Simulation summary

[N12] zinc-blende PoZn, Ag substitutional on Zn, 1 in 16: theoretical HOMO-LUMO gap = 0.000 eV
[HSE06] Ba2RuFeO6 (Fm-3m), F substituting for O, 1 in 24 (remark: not the ground state; doubtful: the cells may be in different spin or electronic states, so their differences needn't come from the stated change): net spin magnetisation per cell = 31 μ_B